DFT results

Calculations on a neutral missing Ba atom in BaAuZn2Ge (I4mm) (periodic cell with 25 atoms) with r2SCAN-L yield a density of states within about 0.4 eV of the Fermi energy of 0.380 states/eV per atom.
Calculations on Ti2NbAl9 (I4/mmm) with DFT (PBEsol) yield a density of states within about 0.4 eV of the Fermi energy of 0.359 states/eV per atom.
Calculations on a neutral missing Ta atom (next to 2 Mo, 6 Ta and 6 W) in Ta5W5Mo2 (C2/m) (periodic cell with 36 atoms) with HSE03 yield a density of states within about 0.4 eV of the Fermi energy of 0.560 states/eV per atom.
Calculations on Nb5Ge3 (P63/mcm) with r2SCAN meta-GGA yield a density of states within about 0.4 eV of the Fermi energy of 0.680 states/eV per atom.
Calculations on Sr2Pd4GeBi3 (P-4m2) with AM05 yield a density of states within about 0.4 eV of the Fermi energy of 0.513 states/eV per atom.
Calculations on a Te atom occupying a S lattice site in rock-salt ScS (Fm-3m) (substituted fraction x = 1/16) with HSE06 hybrid DFT yield a density of states within about 0.4 eV of the Fermi energy of 0.442 states/eV per atom.
With r2SCAN+rVV10, we obtain for a neutral missing S atom in MgSc4C2S (P-6m2) (periodic cell with 32 atoms) a density of states within about 0.4 eV of the Fermi energy of 0.549 states/eV per atom.
Calculations on a Li atom occupying a Cu lattice site (site 2 of 3) in Pd4NiCu3 (P4/mmm) (substituted fraction x = 1/12) with DFT (PBEsol) yield a density of states within about 0.4 eV of the Fermi energy of 0.958 states/eV per atom, a spin polarization near the Fermi level of -32.69 %, a net spin magnetic moment per cell of 5.764 Bohr magnetons and a maximum spin magnetic moment on a single atom of 0.869 Bohr magnetons.
With WC, we obtain for a Lu atom occupying a Sc lattice site (8-fold site) in Sc5Ge3 (P63/mcm) (substituted fraction x = 1/20) a density of states within about 0.4 eV of the Fermi energy of 0.672 states/eV per atom.
Calculations on Si substituting for Al (5-fold site) in Ca2MgZn4Al3 (C222) (1 in 9) with HSE06 hybrid DFT yield a density of states within about 0.4 eV of the Fermi energy of 0.336 states/eV per atom.
With r2SCAN+D3(BJ), we obtain for Ca4Au5Si3 (Cm) a density of states within about 0.4 eV of the Fermi energy of 0.307 states/eV per atom.
With WC, we obtain for Sc5Sb4Bi (Immm) a density of states within about 0.4 eV of the Fermi energy of 0.218 states/eV per atom.